- PbO (lead(II) oxide) in P6$_3$mc, two-dimensional crystal, thickness of 4 layers: HISS calculated band gap 2.75 eV [expt.: bulk PbO (litharge (α, tetragonal), P4/nmm): band gap = 1.9 eV]
- SmRh$_2$B$_2$C in I4/mmm: DFT (PBEsol) magnetic moment per atom 0.87 μ_B/atom
- ordered In$_{0.5}$Ga$_{0.5}$Sb in C222, indium-site mercury, 1 of 8 replaced: r2SCAN meta-GGA a-axis lattice constant 3.231 Å, b-axis lattice constant 7.884 Å, lattice parameter c 8.012 Å, mean dopant-site bond length (CN = 6) 3.077 Å, lattice volume change on a per-atom basis -0.294 %
- Pt2SSeTe2 in #164, Br incorporated on the S sublattice, 1 of 6 replaced: HSE06+D3(BJ) density of states within about 0.4 eV of the Fermi energy 0.277 states/eV per atom
- Ti$_2$NbCN$_2$ in I4mm, (110) surface plane, film thickness 4.3 Å: WC density of states within about 0.2 eV of the Fermi energy 0.350 states/eV per atom
- Cs2SrSn2S4 in C2/m, Tl substituting for Sn, 1 in 6: PET-OMAD-S (machine-learned potential) energy of substitution 0.41 eV
- Nb$_2$RuCo$_3$ in P6$_3$/mmc: PET-OMat-S (machine-learned potential) volume 13.4 Å^3/atom
- Mn$_4$Fe$_2$PtNi$_3$ in P4mm, (110) surface plane, film thickness 6.0 Å: HISS magnetic moment per atom 2.45 μ_B/atom